First-principles data

r²SCAN predicts that orthorhombic LaLuO3 has a lattice thermal conductivity along the most conductive direction at room temperature (BTE, r2SCAN) of 2.93 W/(m K) and a r2SCAN isotope effect P = (κ_pure − κ_nat)/κ_nat on the lattice thermal conductivity at room temperature of 0.13 %. r²SCAN gives Cu2B2Te3Se (C2) a lattice thermal conductivity along the most conductive direction at room temperature (BTE, r2SCAN) of 8.91 W/(m K). r²SCAN predicts that Cu2CdSiTeS3 (Cm) has a lattice thermal conductivity along the most conductive direction at room temperature (BTE, r2SCAN) of 3.83 W/(m K). r²SCAN gives hexagonal YGaO3 (P63cm) a lattice thermal conductivity along the most conductive direction at room temperature (BTE, r2SCAN) of 14.89 W/(m K) and a r2SCAN isotope effect P = (κ_pure − κ_nat)/κ_nat on the lattice thermal conductivity at room temperature of 0.2 %. r²SCAN predicts that ZnAl10O16 (R3m) has a lattice thermal conductivity along the most conductive direction at room temperature (BTE, r2SCAN) of 22.12 W/(m K). r²SCAN+rVV10 predicts that Sr5As2P6 (C2/m) (temperature: 300) has a lattice thermal conductivity along the most conductive direction at room temperature (BTE, r2SCAN) of 4.17 W/(m K), an isotopically pure average lattice thermal conductivity at room temperature (r2SCAN, BTE) of 3.70 W/(m K), a relative weight of four-phonon processes in the scattering of heat-conducting phonons at room temperature (r2SCAN Boltzmann transport) of 7.2 %, a cutoff MFP giving half of the total lattice thermal conductivity at room temperature by the BTE with the r2SCAN meta-GGA of 44.5 nm, a κ_lat along the a axis at room temperature from the phonon Boltzmann equation in r2SCAN of 3.26 W/(m K) and a lattice thermal conductivity along the b axis at room temperature (BTE, r2SCAN) of 3.71 W/(m K). r²SCAN predicts that ordered Mg0.75Cd0.25O (Pmn2_1) has a lattice thermal conductivity along the most conductive direction at room temperature (BTE, r2SCAN) of 25.23 W/(m K). r²SCAN gives Cd3SeS2 (Cc) a lattice thermal conductivity along the most conductive direction at room temperature (BTE, r2SCAN) of 7.66 W/(m K). r²SCAN+rVV10 predicts that MgSnP2 (I-42d) has a lattice thermal conductivity along the most conductive direction at room temperature (BTE, r2SCAN) of 20.27 W/(m K) and a κL enhancement of the isotopically pure crystal over natural abundance at room temperature in r2SCAN with van der Waals interactions of 5.5 %. r²SCAN predicts that YAl3N4 (Cm) has a lattice thermal conductivity along the most conductive direction at room temperature (BTE, r2SCAN) of 44.30 W/(m K). r²SCAN+rVV10 gives SiTeS (Ima2) (temperature: 300) a lattice thermal conductivity along the most conductive direction at room temperature (BTE, r2SCAN) of 6.15 W/(m K), an isotopically pure average lattice thermal conductivity at room temperature (r2SCAN, BTE) of 2.41 W/(m K), a relative weight of four-phonon processes in the scattering of heat-conducting phonons at room temperature (r2SCAN Boltzmann transport) of 26.3 %, a cutoff MFP giving half of the total lattice thermal conductivity at room temperature by the BTE with the r2SCAN meta-GGA of 18.6 nm, a κ_lat along the a axis at room temperature from the phonon Boltzmann equation in r2SCAN of 6.15 W/(m K) and a lattice thermal conductivity along the b axis at room temperature (BTE, r2SCAN) of 0.43 W/(m K). r²SCAN gives wurtzite MgTe (P63mc) a lattice thermal conductivity along the most conductive direction at room temperature (BTE, r2SCAN) of 18.24 W/(m K). r²SCAN+rVV10 gives Cs2Cu2TiTe4 (C222) a lattice thermal conductivity along the most conductive direction at room temperature (BTE, r2SCAN) of 1.56 W/(m K). r²SCAN predicts that Sr5Bi2O2 (P4/mmm) has a lattice thermal conductivity along the most conductive direction at room temperature (BTE, r2SCAN) of 2.27 W/(m K). r²SCAN predicts that AgMg2InSe4 (Pmn2_1) (temperature: 300) has a lattice thermal conductivity along the most conductive direction at room temperature (BTE, r2SCAN) of 2.15 W/(m K), an isotopically pure average lattice thermal conductivity at room temperature (r2SCAN, BTE) of 1.97 W/(m K), a relative weight of four-phonon processes in the scattering of heat-conducting phonons at room temperature (r2SCAN Boltzmann transport) of 23.7 %, a cutoff MFP giving half of the total lattice thermal conductivity at room temperature by the BTE with the r2SCAN meta-GGA of 82.6 nm, a κ_lat along the a axis at room temperature from the phonon Boltzmann equation in r2SCAN of 2.00 W/(m K) and a lattice thermal conductivity along the b axis at room temperature (BTE, r2SCAN) of 1.69 W/(m K). r²SCAN gives Li4Ca3P4 (Immm) a lattice thermal conductivity along the most conductive direction at room temperature (BTE, r2SCAN) of 6.05 W/(m K). r²SCAN predicts that InGaO3 II has a lattice thermal conductivity along the most conductive direction at room temperature (BTE, r2SCAN) of 23.91 W/(m K). r²SCAN predicts that CaP (P-62m) has a lattice thermal conductivity along the most conductive direction at room temperature (BTE, r2SCAN) of 8.98 W/(m K) and a r2SCAN lattice thermal conductivity for 50 nm grains normalized to the bulk value at room temperature of 59.3 %. r²SCAN gives Mg6Se5S (C2/m) a lattice thermal conductivity along the most conductive direction at room temperature (BTE, r2SCAN) of 5.44 W/(m K). r²SCAN gives Li2MgCl4 (Imma) a lattice thermal conductivity along the most conductive direction at room temperature (BTE, r2SCAN) of 3.08 W/(m K). r²SCAN predicts that Cd5OS4 (I-4m2) has a lattice thermal conductivity along the most conductive direction at room temperature (BTE, r2SCAN) of 6.67 W/(m K). r²SCAN gives Ga2GeO5 (P-1) a lattice thermal conductivity along the most conductive direction at room temperature (BTE, r2SCAN) of 11.44 W/(m K). r²SCAN gives Ag2CdSiTe3S (Cm) a lattice thermal conductivity along the most conductive direction at room temperature (BTE, r2SCAN) of 0.81 W/(m K). r²SCAN gives GaGeO3 (P-31m) a lattice thermal conductivity along the most conductive direction at room temperature (BTE, r2SCAN) of 29.98 W/(m K) and a r2SCAN isotope effect P = (κ_pure − κ_nat)/κ_nat on the lattice thermal conductivity at room temperature of 2.0 %.